Calculated properties

K4SrU3O12 [Im-3m] by r2SCAN+rVV10 => crystallographic density D_x 5.86 g/cm³, energy relative to competing phases -6 meV/atom, E_coh 5.96 eV/atom
IrTeI [C2/m] by r2SCAN+rVV10 => V/N 28.4 Å³/atom
RbTlWO4 [C2/c] by r2SCAN => V/N 18.9 Å³/atom
SrCaI2Br2 [C2/m] by the Bethe-Salpeter equation (on r2SCAN's bands) => total oscillator strength per unit volume of the lowest-energy bright exciton 0.36 per nm³, energy of the lowest singlet exciton relative to the lowest triplet 160.3 meV, oscillator strength f of the lowest-energy bright exciton, maximized over light polarization 1.1 per nm³, Bethe-Salpeter binding energy E_b of the first singlet exciton 0.938 eV, first bright exciton energy above S_1 0.000 meV